Calculated properties

According to r2SCAN, substitutional Fe on the Co site in Cu2NiCo (I-4m2) (20% Fe) has a density of states within about 0.4 eV of the Fermi energy of 0.709 states/eV per atom, a spin polarization near the Fermi level of -58.65 %, a M_tot per cell of 12.87 μ_B and a maximum local spin moment of 3.133 μ_B. According to rSCAN, GaInTe2 (P-6m2) has a directionally averaged hole effective mass (harmonic mean) of 0.229 m₀. According to LDA, a 2D form of SnTiSe4 (C2/m) (1 layer) has a density of states within about 0.2 eV of the Fermi energy of 0.217 states/eV per atom. At the PBEsol level, a (100) slab of MoTiGeSi3 (C2) (8.3 Å film) shows a work function of 4.44 eV. According to r2SCAN0, neutral interstitial C in carbon (R-3m) (36-atom cell) (remark: doubtful: the moment doesn't fit the electron count, so bands are partly filled on this k-mesh) has a computed occupied-unoccupied gap of 0.000 eV, a M_tot per cell of 1 μ_B and a maximum local spin moment of 0.484 μ_B. According to HSE06@PBE, a (110) slab of Rb2ClI (P4/mmm) (8.8 Å film) has a computed bandgap of 4.45 eV. According to PW91, the (11-20) surface of MgZnO2 (P3m1) (4.9 Å film) has a valence band maximum below the vacuum level of 5.61 eV. At the PBEsol level, a (11-20) slab of BiTlSeTe (R3m) (8.7 Å film) shows a mean nearest-neighbour (NN) spacing of 2.861 Å, a film thickness (nucleus to nucleus) of 6.653 Å and a shortest interatomic distance of 2.710 Å. At the r2SCAN level, a (010) slab of AlIn2AsSb2 (Imm2) (6.6 Å film) shows a mean nearest-neighbour (NN) spacing of 2.671 Å, a film thickness (nucleus to nucleus) of 4.844 Å and a shortest interatomic distance of 2.604 Å. According to LDA, a (100) slab of NiIrSi2 (Pmn21) (3.5 Å film) has a work function of 4.67 eV. According to PBE, a neutral Cu vacancy in 2H-ScCuO2 (P63/mmc) (32-atom cell, from the pure elements) has an E_f of 1.25 eV. According to LDA (VWN), InGeSbTe4 (R3m) has a computed bandgap of 0.00 eV. According to PBE, a (010) film of Cu2Al3 (about 9 Å thick ({331} on the underlying cubic axes), with In for the outermost Al) has a density of states within about 0.2 eV of the Fermi energy of 0.366 states/eV per atom. At the PBEsol level, Na8Se3S (Pm-3m) shows an average electron effective mass of 0.24 m₀. At the r2SCAN level, AgCd7 (Fm-3m) (remark: doubtful) shows an enthalpy of mixing ΔH_mix with respect to pure Fm-3m cadmium and Fm-3m silver of -9.099 meV/atom. At the PBEsol level, Cd substituting for Ti in alpha-TiCl3 (R-3) (25% Cd) (remark: doubtful) shows a density of states within about 0.4 eV of the Fermi energy of 0.495 states/eV per atom and a spin polarization near the Fermi level of 70.44 %. At the vdW-DF-cx level, a (010) slab of ZnCaF4 (Cmmm) (3.5 Å film) shows an electron affinity χ of 2.77 eV. According to PBEsol, AlInCu2O4 (P-3m1) has an average electron effective mass of 0.53 m₀. At the PBEsol level, neutral Mg on the Zn site (site 4 of 4) in Zn4CdMgO6 (P3m1) (36-atom cell, from the pure elements) shows an E_f of -2.46 eV. According to LDA, a (100) slab of Zn3S2Se (Imm2) (3.8 Å film) has a valence band maximum below the vacuum level of 6.10 eV. According to PBE, a neutral vacant Ge site in Ge3Si3N8 (R3) (28-atom cell) has a M_tot per cell of 4 μ_B and a maximum local spin moment of 0.790 μ_B. At the PBEsol level, δ′-niobium nitride (P63/mmc) (remark: doubtful: it includes the strain energy of another functional's geometry) shows a ΔE_f of -1.36 eV atom⁻¹. As measured, NbN (phase not stated) has a formation enthalpy of -236.4 kJ/mol, or -1.225 eV/atom (298.15 K). According to HSEsol, a (11-20) slab of BeNaAs (P63/mmc) (7.6 Å film) has a computed bandgap of 2.26 eV. At the HSEsol level, a (11-20) slab of Al2GaSbAs2 (P3m1) (8.4 Å film) shows a computed bandgap of 1.53 eV.